First-principles data

Cd_i in ordered Mg0.5Cd0.5Te (space group No. 8) (in the growth that favours it most) was studied in r2SCAN+rVV10 with HSE06 band edges (remark: further charges may be stable), where its formation energy with Fermi level at valence band top (charge +2) equals -1.18 eV, its formation energy with Fermi level at valence band top (charge +1) equals 0.47 eV and its formation energy with Fermi level at valence band top (charge 0) equals 2.03 eV.
Mn_Cu in CuCdGaS3 (copper cadmium gallium sulfide) (space group No. 8) (in the growth that favours it most) was studied in r2SCAN with HSE06 band edges (remark: further charges may be stable), where its formation energy with Fermi level at valence band top (charge +1) equals -0.60 eV.
C_N in Ba4TiN4 (barium titanium nitride) (space group No. 2) (site 2i at 0.08 0.64 0.14, in equilibrium with the phases into which the crystal would decompose) was studied in r2SCAN with HSE06 band edges, where its formation energy with Fermi level at valence band top (charge +2) equals 2.79 eV.
Within r2SCAN with HSE06 band edges, Re on Zn's site in wurtzite ZnO (space group P63mc) (in the growth that favours it most) is found to have a formation energy with Fermi level at valence band top (charge +4) of -3.43 eV and a formation energy with Fermi level at valence band top (charge +3) of -3.09 eV.
Cr_Te in thallium(I) tellurite (space group No. 14) (in the growth that favours it most) was studied in r2SCAN+rVV10 with HSE06 band edges, where its formation energy with Fermi level at valence band top (charge +1) equals -0.19 eV.
Within r2SCAN with HSE06 band edges, K_Cs in CsMgH3 (cesium magnesium hydride) (space group No. 166) (site 3a at 0 0 0, in equilibrium with the phases into which the crystal would decompose) (remark: further charges may be stable) is found to have a formation energy with Fermi level at valence band top (charge +2) of -1.30 eV.
Within r2SCAN+rVV10 with HSE06 band edges, Mn_Zn in AgZnInSe3 (silver zinc indium selenide) (space group No. 8) (in the growth that favours it most) is found to have a formation energy with Fermi level at valence band top (charge +1) of 0.51 eV and a formation energy with Fermi level at valence band top (charge 0) of 0.08 eV.
Within r2SCAN+rVV10 with HSE06 band edges, Mn_Cd in ordered CdTe0.875Se0.125 (space group No. 216) (site 16e at 0.13 0.13 0.13, in the growth that favours it most) is found to have a formation energy with Fermi level at valence band top (charge 0) of 0.35 eV.
W on Ta's site in SrGaTaO5 (space group C2/c) (in the growth that favours it most) was studied in r2SCAN with HSE06 band edges, where its formation energy with Fermi level at valence band top (charge +1) equals -2.93 eV, its formation energy with Fermi level at valence band top (charge 0) equals 1.04 eV, its formation energy with Fermi level at valence band top (charge -1) equals 5.55 eV and its formation energy with Fermi level at valence band top (charge -2) equals 10.70 eV.
Al on Hf's site in Hf7ZrO16 (space group P-1) (site 2i at 0.33 0.09 0.97, in the growth that favours it most) was studied in r2SCAN with HSE06 band edges, where its formation energy with Fermi level at valence band top (charge 0) equals 2.62 eV and its formation energy with Fermi level at valence band top (charge -1) equals 3.74 eV.
Within r2SCAN with HSE06 band edges, Gd_Cu in Cu2AlBS4 (space group No. 82) (site 2c at 0 0.5 0.25, in the growth that favours it most) is found to have a formation energy with Fermi level at valence band top (charge +2) of 1.37 eV.
Interstitial Ba in BaHfF6 (space group Cmme) (in the growth that favours it most) was studied in r2SCAN with HSE06 band edges (remark: further charges may be stable), where its formation energy with Fermi level at valence band top (charge +1) equals -1.35 eV.
Within r2SCAN with HSE06 band edges, K_Ba in Ba5Pt2O9 (barium platinum oxide) (space group No. 150) (site 2d at 1/3 2/3 0.25, in the growth that favours it most) (remark: further charges may be stable) is found to have a formation energy with Fermi level at valence band top (charge 0) of -0.01 eV and a formation energy with Fermi level at valence band top (charge -1) of 0.85 eV.
Within r2SCAN with HSE06 band edges, W on Bi's site in Ca2BiGaO6 (space group P21/c) (in equilibrium with the phases into which the crystal would decompose) (remark: further charges may be stable) is found to have a formation energy with Fermi level at valence band top (charge +1) of -1.82 eV and a formation energy with Fermi level at valence band top (charge 0) of 0.90 eV.
Re on Ti's site in rutile TiO2 (space group P42/mnm) (in the growth that favours it most) was studied in r2SCAN with HSE06 band edges, where its formation energy with Fermi level at valence band top (charge +3) equals -6.04 eV, its formation energy with Fermi level at valence band top (charge +2) equals -4.11 eV, its formation energy with Fermi level at valence band top (charge +1) equals -1.86 eV, its formation energy with Fermi level at valence band top (charge 0) equals 0.46 eV and its formation energy with Fermi level at valence band top (charge -1) equals 3.39 eV.
Al_Hf in ordered Hf0.5Ti0.5O2 (space group No. 88) (in the growth that favours it most) was studied in r2SCAN with HSE06 band edges, where its formation energy with Fermi level at valence band top (charge 0) equals 2.63 eV and its formation energy with Fermi level at valence band top (charge -1) equals 3.46 eV.